Calculated properties

LAK on r2SCAN geometries predicts that an O atom (bonded to 1 In, 1 Ga and 2 Zn; 3.04 Å from the defect) at an O vacancy holding one H (charge -1; as H on metal; the missing O was bonded to 1 In, 1 Ga and 1 Zn; nearest metals In at 1.9 Å, Ga at 2.1 Å, Zn at 2.1 Å, Ga at 2.8 Å and Ga at 3.2 Å) in InGaZnO4 in the amorphous phase (remark: such values missed their lab check; a learned potential made the glass; it may ionize in a larger cell; metals trap two of the electrons, and in HSE06 such forms are almost never as stable as charge +1) has a ¹⁷O quadrupolar coupling constant C_Q of -2.91 MHz.